- Heusler Co2GeMn, +3% biaxial strain in the (001) plane, other dimensions held: PBEsol+SOC electronic density of states near the Fermi level (within about 0.2 eV) 0.336 states/eV per atom, highest spin magnetic moment among all atomic sites 3.064 μ_B, largest single-atom μ_orb (magnitude) 0.030 μ_B; vs expt.: unstrained Co2GeMn (Fm-3m): ordered moment = 3.61 μB (for Mn, spin moment, neutron scattering)